Ti2PtAl3 [P63/mmc]; WC; D(E) averaged from about 0.4 eV below to about 0.4 eV above E_F 0.965 states/eV per atom; maximum spin magnetic moment on a single atom 0.008 μB